Crystal  Space group  expt.  Functional  Remark  Heat of formation [eV atom⁻¹]
NaAuS  Cmcm  -  r²SCAN  -  -0.8
MoPt2-type VNi2  -  -  WC  doubtful: it includes the strain energy of another functional's geometry  -0.3
LaNiAs  P63/mmc  -  r²SCAN  -  -1.2
SrPdCd4  F-43m  -  HSE  doubtful: it includes the strain energy of another functional's geometry  -0.2
WSi5C6  P3m1  -  HSE  -  -0.1
SiGe2  P-3m1  -  HSE  doubtful: it includes the strain energy of another functional's geometry  0.0
RbYO2  P63/mmc  -  r²SCAN  -  -3.0
Ga5N2P2Sb  R3m  -  r²SCAN  -  -0.1
Pb5Si2C  P3m1  -  r²SCAN  -  0.6
MgTiIrIn  F-43m  -  SCAN+rVV10  -  -0.6
ZnCdP4  Pc  -  r2SCAN+D3(BJ)-ATM  -  -0.2
Y2Ir6B  Fm-3m  -  vdW-DF2  -  -0.7
CuHg2GaSe4  I-4  -  vdW-DF-cx  -  -0.3
Sc3In2GaN6  P3m1  -  r²SCAN  -  -1.1
BaAuGa3  I4mm  -  MS0  -  -0.6
Zr3Si  I4/mmm  Zr3Si (P42/n): formation enthalpy = -52 kcal/mol (single crystal, 298.15 K)  r²SCAN  -  -0.3
In2AlSb3  I-4m2  -  PET-OMAD-S (machine-learned potential)  -  -0.1
InSn7  I-42m  -  PET-OMAD-S (machine-learned potential)  -  0.0
ScIn2Al  P4/mmm  -  GGA-PBEsol  -  -0.4
Ba2Pt2RhAuB4  C222  -  HSE  -  -0.3
Rb2NaBaF6  Fm-3m  -  LAK  doubtful: it includes the strain energy of another functional's geometry  -2.9
ScInN2  P3m1  -  r²SCAN  -  -1.0
Ag4SiGeS6  Cm  -  optB86b-vdW  doubtful: it includes the strain energy of another functional's geometry  -0.3
Zr5GeTa2C2  I4/mmm  -  GGA-PBEsol  -  0.0